DFT results

- tetragonal lead diselenide (PbSe₂) in I4/mcm: r²SCAN+rVV10 shortest Se–Se distance 2.37 Å, shortest Pb–Se bond length 3.18 Å
- rutile-type palladium(II) fluoride in P4₂/mnm: r2SCAN shortest Pd–F bond length 2.15 Å
- monoclinic CaI₆Sr₂ in C2/m: r²SCAN+rVV10 shortest Ca–I bond length 3.14 Å, shortest Sr–I bond length 3.27 Å
- monoclinic BaIrSr₂ in Cm: r²SCAN+rVV10 shortest Ba–Ir bond length 2.93 Å, shortest Sr–Ir bond length 2.94 Å
- monoclinic N₃Ti₂Zr₂ in C2/m: r2SCAN shortest Ti–N bond length 2.06 Å, shortest Zr–N bond length 2.25 Å
- hexagonal PRuSc in P6̄2m: r2SCAN shortest Ru–P bond length 2.41 Å, shortest Sc–P bond length 2.68 Å
- monoclinic Ba₆O₂Rh in C2/m: r²SCAN+rVV10 shortest Ba–O bond length 2.45 Å, shortest Ba–Rh bond length 2.99 Å
- cinnabar (mercury sulfide): r²SCAN+rVV10 shortest Hg–S bond length 2.39 Å
- monoclinic InNiO₆Sr₃ in C2/c: r²SCAN+U shortest Ni–O bond length 1.92 Å, shortest In–O bond length 2.15 Å, shortest Sr–O bond length 2.48 Å
- trigonal AsF₆KPb in P3: r²SCAN+rVV10 shortest As–F bond length 1.81 Å, shortest Pb–F bond length 2.32 Å, shortest K–F bond length 2.56 Å
- trigonal zinc telluride (ZnTe) in P3̄m1: r²SCAN+rVV10 shortest Zn–Te bond length 2.64 Å
- 2H-MoSe2 in P63/mmc: r²SCAN+rVV10 shortest Mo–Se bond length 2.53 Å
- La3P2 in P-3m1: r²SCAN+rVV10 shortest La–P bond length 2.91 Å
- monoclinic MgO₆RuSr₂ in C2/m: r2SCAN shortest Ru–O bond length 1.91 Å, shortest Mg–O bond length 2.03 Å, shortest Sr–O bond length 2.58 Å
- monoclinic Bi₃S₆Sb in P2₁/m: r²SCAN+rVV10 shortest Sb–S bond length 2.51 Å, shortest Bi–S bond length 2.62 Å
- rhombohedral C₃OTi₄ in R3̄m: r2SCAN shortest Ti–C bond length 2.06 Å, shortest Ti–O bond length 2.25 Å
- rhombohedral N₈Sc₃Ti₅ in R3̄m: r2SCAN shortest Ti–N bond length 2.12 Å, shortest Sc–N bond length 2.20 Å
- BaMg2Si2 in I4/mmm: r2SCAN shortest Si–Si distance 2.48 Å, shortest Mg–Si bond length 2.78 Å, shortest Ba–Si bond length 3.51 Å
- orthorhombic MgN₅Ti₄ in Immm: r2SCAN shortest Ti–N bond length 2.10 Å, shortest Mg–N bond length 2.11 Å
- MoO3 in Pna21: r2SCAN shortest Mo–O bond length 1.73 Å
- NiAs-type NiTe in P63/mmc: r2SCAN shortest Ni–Ni distance 2.66 Å, shortest Ni–Te bond length 2.67 Å
- tetragonal GeSn₃Te₄ in P4/mmm: r²SCAN+rVV10 shortest Ge–Te bond length 3.01 Å, shortest Sn–Te bond length 3.08 Å
- triclinic LiI·2H₂O in P1̄: r²SCAN+rVV10 shortest O–H bond length 0.97 Å, shortest Li–O bond length 2.02 Å, shortest H–I bond length 2.53 Å